DFT results

Q: What does N12 give for the (010) face of La<sub>8</sub>AgCu<sub>2</sub> (space group C2/m, No. 12) (thickness t = 7.7 Å)?
A: The E<sub>vac</sub> − E<sub>F</sub> is 2.6 eV.